Formula	Case	Method	Remark	Mean energy of the Sb p level in the conduction band relative to the VBM [eV]	Bottom of the Sb p level in the conduction band (above the valence band edge) [eV]	top of the Sb p level in the conduction band above the valence band edge [eV]	Occupation of the Sb p-like state in the conduction band [%]	Share on Sb of the Sb p level in the conduction band [%]
MgZnO2 (Pmc21) with Sb on 6.25% of the Mg sites (1.3×10²¹ cm⁻³)	ordered alloy, periodic array of neutral dopants, at the undoped r2SCAN lattice, site symmetry m, no spin-orbit coupling	LAK on r2SCAN geometries	not checked against measurements; another form is close in energy, and other methods may prefer it	4.82	4.25	5.68	0.0	34